Computed values

Compound  Symmetry  Case  Theory  Remark  Result  measured
MgPbSe2(11-20) surface  R3m  12.0 Å slab  DFT (LDA)  -  CBM depth below vacuum 3.5 eV  -
V2Al3(1 1 0) surface  P4132  9.4 Å slab  r2SCAN+rVV10  -  specific surface energy 2.2 J/m^2  -
RbTlClBr  P4/mmm  neutral v(Rb) center, pure-element reservoirs, 32-atom supercell  DFT-PBEsol  -  energy of formation 4.0 eV  -
TlHF2(1 0 0) surface  I4/mcm  5.9 Å slab  DFT-HSE06  -  CBM depth below vacuum 2.9 eV  -
Pd9CuZn2  P4/mmm  Al(Zn) center, 1/8 substitution  DFT-HSE06  -  substitutional energy -1.3 eV  -
NbV7Pd  Imm2  -  BEEF-vdW  -  cell volume per atom 14 A^3/atom  -
Sb4Se3Te3  Immm  (100) surface, 8.5 Å film  HSEsol  -  theoretical E_gap 0.0 eV  bulk Sb2Se1.5Te1.5 (alloy): optical gap 0.09 eV (optical properties)
Sc4N2Se3  C2/m  As(N) center, 1/6 substitution  HISS  -  theoretical widest DOS gap near the Fermi level EF 1.979 eV; theoretical occupied-unoccupied gap 1.979 eV  -
K2HgTe2(0 1 0) surface  C2/m  10.6 Å slab  DFT-HSE06  -  valence band maximum below the vacuum level 5.2 eV  -
monoclinic AlNbO4  C2/m  -  DFT-r2SCAN  -  cell volume per atom 12 A^3/atom  -
Ga3NP2(1 0 0) surface  I-4m2  7.3 Å slab  PBEsol+D3(BJ)  -  valence band maximum below the vacuum level 4.9 eV  -
ZrCuGe  I4/mmm  Ga(Ge) center, 10% Ga doping  DFT (LDA)  -  DOS near EF (about ±0.4 eV) 0.391 states/eV per atom  -
K4Ta3BiO12  Im-3m  -  BEEF-vdW  doubtful: the result may have an error that comes from the set-up or the analysis  theoretical widest DOS gap near the Fermi level EF 0.706 eV  -
RuFe2Ga  F-43m  neutral v(Ru) center, simulation box of 32 atoms  PBEsol+DMFT  -  maximum dynamically screened moment of a d shell in the paramagnetic state 2.548 μB; max. d-shell μ_inst 2.778 μB  -
MgCdSe2  P-4m2  S(Se) center, 1/16 substitution  DD-r2SCANH  -  theoretical widest DOS gap near the Fermi level EF 3.153 eV; theoretical occupied-unoccupied gap 3.153 eV  -
CsRbAg2ZrTe4  P2  Bi(Te) center (site 1 of 2), 1/16 substitution  AM05  doubtful: it includes the strain energy of another functional's geometry  substitutional energy 1.9 eV  -
CaP4  P21/c  -  DFT-HSE06  -  me* 0.70 m_0  -
Nb3In  Pm-3n  Zr(In) center, 1/8 substitution  DFT-HSE06  doubtful  substitutional energy -0.1 eV  -
Ti2Co7  Fmmm  -  DFT-r2SCAN  doubtful  E_form -0.2 eV per atom  -
Rh2In9  P21/c  Co(Rh) center, 1/8 substitution  DFT-r2SCAN  -  DOS near EF (about ±0.4 eV) 0.322 states/eV per atom  -
BaMn3As3(0001) surface  P63/m  4.1 Å slab  DFT-r2SCAN  doubtful  CBM depth below vacuum 4.4 eV  -
HfTi4C5  I4/m  Sc substituting for Ti, 1 in 12  DFT-PBEsol  -  DOS near EF (about ±0.4 eV) 0.174 states/eV per atom  -
NiAl6  P-1  -  DFT-r2SCAN  doubtful: the k-mesh, or the interpolation on it, may be too coarse  lattice parameter a 2.737 Å; cell length b 5.355 Å; c 7.683 Å  -
La6Ni6Au6Sn11Sb  Cmm2  -  SCAN+rVV10  -  DOS near EF (about ±0.4 eV) 0.385 states/eV per atom  -
Ba6Au3Sb2As  Immm  -  DFT-HSE06  -  elastic Debye temperature θD 172.7 K  -
Fe6PdNi5(0 1 0) surface  Cmmm  5.3 Å slab  DFT-r2SCAN  -  work function Φ 4.7 eV  -
Sn2Ge8SeS5Te4  Amm2  -  DFT-PBEsol  -  E_form -0.2 eV per atom  -
K3NiO2(1 0 0) surface  P42/mnm  9.0 Å slab  PBEsol+DMFT  -  maximum dynamically screened moment of a d shell in the paramagnetic state 1.044 μB; max. d-shell μ_inst 1.211 μB  -
Ba3WO6  C2/m  Se substituting for O (3-fold site), 1 in 24  r2SCAN+D3(BJ)-ATM  doubtful: it includes the strain energy of another functional's geometry  substitutional energy 2.7 eV  -
PdIn2  I4/mcm  neutral In-on-Pd antisite, 24-atom cell  rSCAN  -  DOS near EF (about ±0.4 eV) 0.393 states/eV per atom  -
cubic BaF2(1 1 0) surface  Fm-3m  8.7 Å slab  DFT-PBEsol  -  specific surface energy 0.4 J/m^2  BaF2 (Fm-3m): surface energy 0.28 J/m² (experimental)
MgHg3SeTe3  R3m  -  PET-OMAD-S (machine-learned potential)  -  minimum optical phonon frequency ω_min at the Γ point (imaginary modes negative) 14.37 cm-1  -